We ran LDA on CaSn3Se2S2 in P4/mmm (remark: doubtful: it includes the strain energy of another functional's geometry) and found that its E_mix (ref. CaSn3Se4 and CaSn3S4, both Pm-3m) is 17.65 meV/atom.